formula	space group	lab value	method	heat of formation [eV/atom]
MnVO3	#63	-	PBE+U	-2.38
Na3Li2PdBi2	#115	-	r2SCAN	-0.43
RbCuBr2Cl3	#15	-	r2SCAN+rVV10	-0.97
rock-salt LuTe	#225	-	r2SCAN	-1.23
Tl2MnGeSe4	#121	-	r2SCAN+rVV10	-0.57
rock-salt MnN	Fm-3m	-	r2SCAN	-0.59
InSb	#123	InSb (F-43m): formation enthalpy = -7.44 kcal/mol (298 K)	r2SCAN	-0.07
AlVMo2O6	#148	-	r2SCAN+U	-2.42
GdNbN2S	#156	-	PBE	-1.31
PbSnS2	#31	-	optB86b-vdW	-0.54
Hg3Br5Cl	#36	-	r2SCAN+rVV10	-0.59
Li2ZnGeSe4	#7	-	r2SCAN+rVV10	-0.89
B12O17Cl2	#5	-	r2SCAN+rVV10	-2.42
RbKO	#189	-	r2SCAN	-1.09
RbFeO2	R-3m	-	r2SCAN+U	-1.55
NaTl4O2I	#15	-	r2SCAN+rVV10	-0.82